the reaction H2* → 2 H* on Ru(10-15) precovered with 1.8 dmpd per nm², 1.69 nm² cell, dmpd: 2,4-dimethylpentadienyl by r2SCAN+rVV10//rev-vdW-DF2 (remark: the same calculation in rev-vdW-DF2 missed its lab check on clean surfaces' barriers; the clean surface's cell may differ in width; the top lies below the separated reactants or products) => transition-state destabilization relative to the clean surface, both energies referenced to the gas (positive = less stable) -0.02 eV